* orthorhombic niobium tungsten molybdenum silicide NbW₂MoSi₈ (space group Cmmm, no. 65), +3% equibiaxial strain in (100): r²SCAN lattice constant a 4.519 angstrom, length of lattice vector b 8.133 angstrom, unit cell dimension c 9.392 angstrom, mass density 7.516 g/cm^3, average distance from each atom to its closest neighbor 2.627 angstrom, shortest Si nearest-neighbour distance 2.625 angstrom